* monoclinic SnSiO4 [P21, monoclinic]: LDA (remark: doubtful) hole eff. mass (directional harmonic avg.) 4.841 m_e
* RbPbBr2I [P4/mmm]: PBE+SOC E_f -1.19 eV atom⁻¹
* orthorhombic Ta3NbC3Si [Immm, orthorhombic]: PW91 computed VBM–CBM gap 0.00 eV
* 4H-ZnS [P63mc], started as P63mc (form 2): PBE+D3(BJ) (remark: doubtful: it includes the strain energy of another functional's geometry) E_f -0.88 eV atom⁻¹; vs observed: ZnS (sphalerite, F-43m): formation enthalpy = -206 kJ/mol (298 K)
* rhombohedral BaPbOS [R3m, rhombohedral]: LDA computed direct gap E_g,dir 1.760 eV
* cubic RuCu [Pm-3m, cubic], in the RuAl lattice: PBEsol electronic density of states near the Fermi level (within about 0.2 eV) 1.301 states/eV per atom, average Fermi velocity 3.677 10⁵ m/s, isotropic shear modulus μ (Hill approximation) 55.03 GPa, isotropic Young's modulus in the Voigt–Reuss–Hill (VRH) scheme 150.0 GPa, stiffness matrix element C11 191.2 GPa, stiffness matrix element C12 178.2 GPa
* trigonal Zn6S3SeTe2 [P3m1, trigonal]: PBE lattice parameter a 4.064 Å, cell parameter along the c axis 19.94 Å, ρ 4.790 g/cm3, avg. NN distance r_NN 2.444 Å
* SnWO5 [Pm]: PBE volume 13.8 Å³/atom
* CoNi2Si6 [Immm], +3% biaxial strain in the (001) plane: PET-OMat-S (machine-learned potential) elastic strain energy 15.30 meV atom⁻¹, average of the two in-plane principal stresses (tension taken as positive) 6.218 GPa
* In2Hf2O7 [C2/m]: r²SCAN (remark: doubtful: it includes the strain energy of another functional's geometry) E_f -2.72 eV atom⁻¹
* monoclinic SnPdTe2S2 [P2/m, monoclinic]: r2SCAN+rVV10 (remark: doubtful: it includes the strain energy of another functional's geometry) E_f -0.29 eV atom⁻¹
* Ba2ZrSnO6 [Fm-3m]: SCAN E_f -3.14 eV atom⁻¹
* Sr2HfMnO6 [P4/mmm], -1% uniaxial strain along [001]: PET-OMat-S (machine-learned potential) (remark: not the ground state) elastic strain energy 1.185 meV atom⁻¹, applied uniaxial stress (σ > 0 for tension) -2.978 GPa
* orthorhombic WNbSi4 [Cmme, orthorhombic]: r²SCAN volume 14.0 Å³/atom
* W2MoO9 [Cmmm], -1.5% biaxial strain in the (001) plane: PBEsol (remark: doubtful: the gap is so narrow that the bands may be inverted) CBM effective mass 0.22 m_e
* rhombohedral GaS [R3m, rhombohedral], in the GaSe lattice: PBE+D3(BJ) hole eff. mass (directional harmonic avg.) 0.558 m_e